Computed values

We ran the study of a defect (r2SCAN+rVV10, against HSE06's band edges) on B(C) in AlC3NS2Cl5 in P-1, triclinic and found that its mid-gap defect formation energy in the most favourable chemical-potential limit is 2.06 eV. We ran the study of a defect (r2SCAN, against HSE06's band edges) on K(Ga) in zinc-blende gallium arsenide and found that its mid-gap defect formation energy in the most favourable chemical-potential limit is 3.69 eV. We ran the study of a defect (r2SCAN+rVV10, against HSE06's band edges, with one trapped carrier's self-interaction removed) on As(Se) in diselenium pentoxide in P2_1/c, monoclinic and found that its mid-gap defect formation energy in the most favourable chemical-potential limit is -0.16 eV. We ran the study of a defect (r2SCAN, against HSE06's band edges) on Fe on Ti's site in cubic SrTiO3 in Pm-3m and found that its mid-gap defect formation energy in the most favourable chemical-potential limit is 0.22 eV.